Sc$_5$N$_4$ (No. 166) was studied in DFT-r2SCAN, where its CIELAB lightness L* equals 48, its CIELAB a* equals 19, its color parameter b* equals -1 and its chroma C* equals 19.
Within DFT-r2SCAN, Rh$_4$SiAs$_3$ (No. 6) is found to have a CIELAB lightness L* of 77, a CIELAB a* of -1, a color parameter b* of 2 and a chroma C* of 2.
Ti4Mn3Ru (P4/mmm) was studied in DFT-r2SCAN, where its CIELAB lightness L* equals 76, its CIELAB a* equals 1, its color parameter b* equals 0.00 and its chroma C* equals 1.
CaPd$_4$In$_6$ (No. 121) was studied in DFT-r2SCAN, where its CIELAB lightness L* equals 81, its CIELAB a* equals -3, its color parameter b* equals -1 and its chroma C* equals 3.